DFT results

Task: estimate the PBEsol on HSE06 geometries result for a W_{Ga} center in hexagonal GaN (charge +2, spin 1/2, about Cs symmetry, nucleus: Ga with 4 N at 1.92 to 2.03 Å, 3.27 Å from the atom with the most spin, mean of 2 alike) (remark: the isotropic part lacks core polarization).
Answer: isotropic hf interaction constant a of ⁶⁹Ga 55.1 MHz and ⁶⁹Ga anisotropic hyperfine parameter b (A∥ = a + 2b) 2.57 MHz